We ran ωB97X-D3(BJ) on the gas-phase reaction Al(CH3CH(CH3)O)(CH3)2 + B(OH)(OSiH3)2 → Al(OB(OSiH3)2)(CH3)2 + CH3CH(CH3)OH (second reactant: a molecular model of boron's hydroxyl; surface modeled: silica) (remark: the new group bends back onto the metal, which a surface may not allow) and found that its Mayer bond order between the newly bonded Al and O atoms in the first product is 0.82.